Simulation summary

Q: What does SCAN give for Sb2Se3 (Cmce)?
A: The magnetization M is 0.00 μ_B/atom.

Q: What does PBEsol+DMFT at 600 K with a fixed double counting give for HfNbFe4Sn2 (P4/mmm) (double counting: fixed, bands: pbesol, kelvin: 600)?
A: The proportion of states on the magnetic ions at the poorer edge of the DMFT band gap, defined as 0 if the gap is absent or set by a broad band is 0.00 %.

Task: estimate the HSE06 result for cristobalite-type PON (I212121).
Answer: calculated band gap Eg 6.74 eV

Task: estimate the r²SCAN+rVV10 result for BeAl2Sn2N4 (P3m1).
Answer: ΔHf -0.64 eV atom⁻¹

Task: estimate the HSE06 result for AgMn2GaTe4 (C2).
Answer: calculated band gap Eg 1.40 eV

Q: What does r²SCAN+rVV10 give for CuRu2OI6 (Immm) (remark: the magnetic order is undecided)?
A: The magnetization M is 0.00 μ_B/atom.

Task: estimate the r²SCAN+U result for CoAl2TiO6 (R-3m) (remark: the magnetic order is undecided).
Answer: maximum local moment m_max 2.66 μ_B, spontaneous magnetization 0.32 T, unsigned degree of spin polarisation at EF 51 % and FM stabilisation energy against the most favourable competing order 0.0 meV per magnetic atom

Q: What does r²SCAN+U give for TiNb3O6 (R-3)?
A: The ΔHf is -2.84 eV atom⁻¹.